{"compound": "B₃PS₂", "space_group": "R3m, #160", "method": "r2SCAN+rVV10, averaged at 300 K", "mean hole effective mass mh* [m₀]": 0.54}
{"compound": "SrMgCdP2", "space_group": "P3m1", "method": "HSE06 with spin-orbit coupling where it matters", "average electron effective mass [m₀]": 0.38}
{"compound": "Ga₂Mg₂N₄Sr", "space_group": "Cm, #8", "method": "r2SCAN", "remark": "without LO-TO splitting", "highest optical phonon frequency at Γ [1/cm]": 724}
{"compound": "rock-salt PbSe", "space_group": "Fm-3m", "method": "r2SCAN+rVV10", "m*_DOS,e [m₀]": 0.40, "lightest principal electron mass [m₀]": 0.17, "maximum directional electron effective mass [m₀]": 0.17, "CB to CB+1 separation ΔE at the CBM k-point [eV]": 1.36, "hole density-of-states effective mass [m₀]": 0.36, "effective hole mass mh* along the direction of smallest mass [m₀]": 0.15, "experimental value": "electron mass 0.3 m_e (average weighted mass), hole mass 0.34 m_e (halite)"}
{"compound": "AcTe", "space_group": "Fm3̄m, #225", "method": "r2SCAN", "phonon-limited resistivity at 300 K along the most conductive direction (r2SCAN) [micro-ohm cm]": 31.07, "ratio of the largest to the smallest principal resistivity calculated with r2SCAN": 1, "ρph(77 K) from Ziman's formula with r2SCAN [micro-ohm cm]": 7.19, "r2SCAN phonon-limited TCR at 300 K [% per K]": 0.34, "electron transport lifetime τtr at 300 K (Drude model, r2SCAN) [fs]": 5.7, "plasma energy ħω_p (r2SCAN) [eV]": 5.27}
{"compound": "cubic perovskite CsF₃Mg", "method": "r2SCAN+rVV10", "highest Γ-point phonon frequency without LO–TO splitting [1/cm]": 316, "frequency ω of the phonon with the highest infrared intensity [1/cm]": 277, "strength of the most intense infrared absorption line normalised to the summed strength of all lines [%]": 88, "IIR of the most intense line [km/mol per formula unit]": 1121, "total IR intensity per unit volume [km/mol per Å³]": 17.54}
{"compound": "BaLiSn₃", "space_group": "I4mm, #107", "method": "phonons alone in PBEsol, at 300 K", "electron λ_mfp(300 K) [nm]": 8.5}
{"compound": "CeNiAsN", "space_group": "P4/nmm", "method": "r2SCAN", "theoretical density [g/cc]": 7.33, "energy relative to competing phases [meV atom⁻¹]": -60, "energy of cohesion [eV atom⁻¹]": 5.21, "density of states at the Fermi level [per eV per atom]": 0.56}